With DFT (PBEsol), we obtain for ZnMgGeO4 (space group No. 74) a reciprocal of the direction-averaged inverse hole effective mass of 0.865 m0, a G_VRH of 80.66 GPa, a Hill-averaged Young's modulus of 207.8 GPa, a polycrystalline Poisson's ratio ν (Hill average) of 0.288 and a polycrystalline longitudinal elastic wave velocity vl of 7.224 km/s.
Calculations on c-BP with DFT (PBEsol) yield a calculated band gap of 1.12 eV. As measured, it has a band gap of 2.0 eV (adamantine, 300 K).
With DFT-LDA, we obtain for Ga2Ir2Gd (space group No. 139) a net magnetization of 1.41 μB/atom.
Calculations on InKRb2I4 (space group No. 10) with r2SCAN meta-GGA (remark: doubtful) yield an electron effective mass of 0.54 m0.
With r²SCAN-L, we obtain for InNi2Y (space group No. 166) a mean atomic volume of 18.0 Å³/atom.
With DFT-LDA, we obtain for ordered Ba0.5Sr0.5Te (space group No. 160) a mean atomic volume of 37.8 Å³/atom.
With HISS+SOC, we obtain for SrCs2F4 (space group No. 139) (ε_biax = -1% in the (001) plane) a lowest optical phonon frequency at Γ (imaginary shown as negative) of 30.46 cm^-1.
Calculations on K2CsH2F (space group No. 71) with r2SCAN meta-GGA yield a calculated band gap of 3.58 eV.
With HSE06 hybrid DFT, we obtain for PbSrBr3Cl (space group No. 25) (remark: doubtful: it includes the strain energy of another functional's geometry) an E_mix (ref. SrPbCl4 and SrPbBr4, both P4/mmm) of 5.265 meV atom⁻¹.
Calculations on InCuTiZr (space group No. 99) with DFT (PBEsol) yield a lattice constant a of 3.014 Å, a c of 7.706 Å, a density of 7.532 g/cm³ and an average nearest-neighbour interatomic distance of 2.763 Å.
Calculations on ZnHg2STe2 (space group No. 8) with Stillinger-Weber (force field) yield a bulk modulus K of 54 GPa.
Calculations on Cu3Sc2YO6 (space group No. 12) with HSE06 hybrid DFT yield a calculated band gap of 3.67 eV.
Calculations on Ca4TeSI2 (space group No. 10) with PET-OMat-S (machine-learned potential) yield a mean atomic volume of 30.7 Å³/atom.
With DFT (PBEsol), we obtain for ordered Al0.25Ga0.75P0.5As0.25Sb0.25 (space group No. 25) an E_f of -0.30 eV per atom.
Calculations on Gd3RbTl2S6 (space group C2/m) with r2SCAN meta-GGA (remark: without LO-TO splitting) yield a maximum zone-center phonon frequency (no LO-TO splitting) of 266 cm^-1.
Calculations on ordered Ga0.75Al0.25Sb0.25As0.75 (space group No. 25) with GFN1-xTB (tight binding) yield a lowest optical phonon frequency at Γ (imaginary shown as negative) of 27.73 cm^-1.